DFT results

Compound & Symmetry & Case & Method & Result \\
\hline
In3Ga2P3As2 & Imm2 & +2% biaxial strain in the (001) plane, other dimensions held & HISS & theoretical smallest direct gap 1.393 eV; energy difference ΔE with respect to the unstrained lattice 10.02 meV per atom; mean biaxial stress (tension positive) 3.188 GPa \\
cubic SrCaAuSb & F-43m, #216 & -0.75% [100] uniaxial strain & r²SCAN & lowest zone-center optical phonon frequency (negative if imaginary) 43.03 cm^-1 \\
YRhTe & F-43m & -1.6% biaxial strain in the (111) plane & LDA & atomic volume 21.3 Å³ per atom \\
monoclinic Sr2Sc3InO8 & Cm, #8 & +0.75% (100) biaxial strain & SevenNet-0 (machine-learned potential) & lowest zone-center optical phonon frequency (negative if imaginary) 75.56 cm^-1 \\